{"formula": "Sr2MgPt2Sn3", "sg": "Cm", "case": "(010) surface, 4.4 Å film", "xc": "vdW-DF3-opt1", "work function [eV]": 3.57}
{"formula": "Al3Cu2PtZr3(10-10) surface", "sg": "P-62m, #189", "case": "11.4-Å-thick slab", "xc": "r2SCAN meta-GGA", "work function [eV]": 3.27}
{"formula": "Nb5Pd2(100) surface", "sg": "I4/mmm, #139", "case": "8.2-Å-thick slab", "xc": "DFT (PBEsol)", "work function [eV]": 3.96}
{"formula": "TaIr2Ga", "sg": "I4/mmm", "case": "(100) surface, 4.0 Å film", "xc": "DFT (PBEsol)", "work function [eV]": 4.92}
{"formula": "LaPPd2Sb(100) surface", "sg": "P4/nmm, #129", "case": "4.5-Å-thick slab", "xc": "DFT (PBEsol)", "work function [eV]": 4.36}
{"formula": "Hf5In3", "case": "slab model of the (110) surface, roughly 11 Å in thickness, a {100} face of the cubic parent, outermost indium substituted with tin", "xc": "WC", "work function [eV]": 3.67}
{"formula": "Mo6Ta2W", "case": "slab model of the (100) surface, slab thickness of about 12 Å, indexed in the ordered cell, Mo atoms nearest the surface replaced with Co", "xc": "HSE06 hybrid DFT", "work function [eV]": 4.43}
{"formula": "AgRuScZr(110) surface", "sg": "P4mm, #99", "case": "4.5-Å-thick slab", "xc": "HSEsol+SOC", "work function [eV]": 3.71}
{"formula": "Ga2La5(010) surface", "sg": "Ibam, #72", "case": "15.0-Å-thick slab", "xc": "HSE12s", "work function [eV]": 2.58}
{"formula": "NbNi4P2", "sg": "P42/mnm", "case": "(001) surface, 3.5 Å film", "xc": "r2SCAN meta-GGA", "work function [eV]": 4.73}
{"formula": "SrAgIn2", "sg": "R-3m", "case": "(11-20) surface, 7.0 Å film", "xc": "r2SCAN meta-GGA", "work function [eV]": 3.65}
{"formula": "Au5Ba2Ga(100) surface", "sg": "I4mm, #107", "case": "13.0-Å-thick slab", "xc": "optB88-vdW", "remark": "doubtful: the cells may differ in a second way, such as a distortion that only some of them made, so their differences needn't come from the stated change", "work function [eV]": 4.10}
{"formula": "CMn2Zn(11-20) surface", "sg": "R3m, #160", "case": "4.2-Å-thick slab", "xc": "DFT (PBEsol)", "work function [eV]": 4.28}
{"formula": "Ni2PdPt", "case": "slab model of the (11-20) surface, around 8 Å in thickness", "xc": "optB88-vdW", "work function [eV]": 4.90}
{"formula": "Cu5Rh2(110) surface", "sg": "C2/c, #15", "case": "8.3-Å-thick slab", "xc": "WC", "work function [eV]": 4.90}
{"formula": "Ca3Ir2Zn3(001) surface", "sg": "Cmcm, #63", "case": "22.2-Å-thick slab", "xc": "HSE06 hybrid DFT", "work function [eV]": 3.72}
{"formula": "Cs4PtO4", "sg": "C2/m", "case": "(010) surface, 9.9 Å film", "xc": "SG4", "work function [eV]": 3.16}
{"formula": "InPt4(001) surface", "sg": "Imma, #74", "case": "13.9-Å-thick slab", "xc": "rev-vdW-DF2", "work function [eV]": 4.96}
{"formula": "CoInIrSc(110) surface", "sg": "F-43m, #216", "case": "4.4-Å-thick slab", "xc": "vdW-DF", "work function [eV]": 3.51}
{"formula": "NbO4W(110) surface", "sg": "I41md, #109", "case": "4.9-Å-thick slab", "xc": "r2SCAN meta-GGA", "work function [eV]": 4.89}
{"formula": "Mg2Ni2Sc3", "case": "slab model of the (110) surface, slab thickness of about 11 Å, indexed in the ordered cell, Mg atoms nearest the surface replaced with In", "xc": "DFT (PBEsol)", "work function [eV]": 3.97}
{"formula": "Co7Ir(11-20) surface", "sg": "R-3m, #166", "case": "6.3-Å-thick slab", "xc": "r2SCAN meta-GGA", "remark": "doubtful: the cells may be in different spin or electronic states, so their differences needn't come from the stated change", "work function [eV]": 4.56}
{"formula": "Al8Ru", "case": "slab model of the (100) surface, roughly 13 Å in thickness, a {110} face of the cubic parent, outermost aluminum substituted with gallium", "xc": "N12", "work function [eV]": 3.87}
{"formula": "BaIn6Ir4", "case": "slab model of the (001) surface, slab thickness of about 10 Å, indexed in the ordered cell, In atoms nearest the surface replaced with Mg", "xc": "DFT (PBEsol)", "work function [eV]": 3.23}